Simulation summary

With AM05, we obtain for neutral antisite S on the Se sublattice (site 2 of 5) in trigonal TaSn2SSe5 [P3m1] (36-atom cell) a density of states N(E) averaged over approximately EF ± 0.4 eV of 0.245 states/eV per atom. Calculations on neutral antisite Ru on the Al sublattice (11-fold site) in tetragonal TiRuAl5 [P4/mmm] (28-atom cell) with DFT-HSE06 yield a density of states N(E) averaged over approximately EF ± 0.4 eV of 0.359 states/eV per atom. With DFT-r2SCAN, we obtain for a neutral S vacancy in tetragonal Na6S2O9 [I4/mmm] (34-atom cell) a M_tot per cell of 6.001 μB and a maximum local spin moment of 1.273 μB. Calculations on a neutral C vacancy (next to 3 Al and 3 Nb) in Al4Nb3C6 [R-3m] (52-atom cell, from the pure elements) with DFT-PBEsol yield a defect formation energy of 0.77 eV. Calculations on a Zr-on-Ta substitution in D022 TaAl3 (1 in 9) with DFT (LDA) yield a density of states N(E) averaged over approximately EF ± 0.4 eV of 0.206 states/eV per atom. Calculations on trigonal Cu4Al [P-3m1] with DFT-r2SCAN yield a theoretical energy band gap of 0.00 eV. Calculations on the (001) facet of monoclinic LaSeO3F [P21/m] (13.4 Å film) with DFT-HSE06 yield an E_vac − E_VBM of 6.16 eV. Calculations on orthorhombic Ti5Pt5Ge2Si3 [Imm2] with DFT-HSE06 yield a formation energy of -1.09 eV per atom. Calculations on monoclinic Sr2BiSbO2Te3 [Cm] with DFT-HSE06 yield a theoretical energy band gap of 1.05 eV. Calculations on a neutral N vacancy (next to 3 Mg, 2 Nb and 1 Zr) in Mg4ZrNb3N8 [R-3m] (32-atom cell, from the pure elements) with DFT-PBEsol yield a defect formation energy of 3.11 eV. With DFT-PBEsol, we obtain for orthorhombic Bi3InSe6 [Cmc21] a theoretical Eg (direct) of 0.946 eV. Calculations on a neutral W vacancy (next to 9 Nb and 5 W) in Nb4W3 [P1] (35-atom cell) with DFT-r2SCAN yield a density of states N(E) averaged over approximately EF ± 0.4 eV of 0.806 states/eV per atom. With DFT-HSE06, we obtain for the (100) facet of tetragonal B2NP [P-4m2] (7.2 Å film) an E_vac − E_VBM of 5.38 eV. With DFT-PBEsol, we obtain for the (100) facet of monoclinic Au8In [C2/m] (4.3 Å film) a WF of 5.13 eV. Calculations on PtPd6Au2 [C2/m] with DFT-r2SCAN yield a density of states N(E) averaged over approximately EF ± 0.4 eV of 1.384 states/eV per atom. Calculations on the (100) facet of triclinic Ta8Nb5 [P-1] (15.7 Å film) with DFT-r2SCAN yield a surface energy per unit area of 2.61 J m-2. Calculations on a neutral Zn vacancy in trigonal Mg3Y3Zn2Al [P31m] (27-atom cell) with rev-vdW-DF2 yield a density of states N(E) averaged over approximately EF ± 0.4 eV of 0.757 states/eV per atom. With DFT-PBEsol, we obtain for a K-on-Sr substitution (10-fold site) in orthorhombic SrRuO3 [C2221] (1 in 8) an energy of substitution of 2.78 eV. Calculations on the (111) surface of NbW [Fd-3m] (14.8 Å film) with HISS yield a density of states N(E) averaged over approximately EF ± 0.2 eV of 0.694 states/eV per atom. With DFT-HSE06, we obtain for the (10-10) facet of hexagonal Sc3FeGa3Sn2 [P-62m] (18.0 Å film) a density of states N(E) averaged over approximately EF ± 0.2 eV of 0.255 states/eV per atom. Calculations on the (010) facet of monoclinic InAl2As3 [Cc] (6.2 Å film) with DFT-r2SCAN yield a theoretical Eg (direct) of 0.930 eV. With r2SCAN+rVV10, we obtain for the (101) facet of tetragonal Nb5Cr4Fe [P4/mmm] (12.0 Å film) a surface energy per unit area of 2.78 J m-2. With DFT-HSE06, we obtain for S substituting for As (site 4 of 7) in Ga4Al3As7 [Imm2] (1 in 14) an energy of substitution of 0.79 eV. With r2SCAN+D3(BJ), we obtain for a sheet of monoclinic Sn3S4Se2 [C2/m] (2 layers) an E_vac − E_VBM of 6.45 eV.